At the PET-MAD (a learned potential) level, a (10-14) grain boundary in Ru, second form, with S in hole 2 and its tight atom taken out shows a GB segregation energy E_seg per defect of -1.44 eV, a specific grain-boundary energy of 1.23 J m⁻² and an excess volume per unit area of 0.629 Å.
According to PET-MAD (a learned potential), a Σ5(210) grain boundary in Cu with C in hole 1, in a 2-fold cell has a GB segregation energy E_seg per defect of -0.697 eV and an excess volume per unit area of 0.424 Å.
At the r2SCAN level, the S-doped Cu Σ11(332) GB (tight substitutional site) shows a GB segregation energy E_seg per defect of -0.475 eV, a specific grain-boundary energy of 0.535 J m⁻², an excess volume per unit area of 0.841 Å and a grain boundary specific resistivity of 0.5337 fΩ m².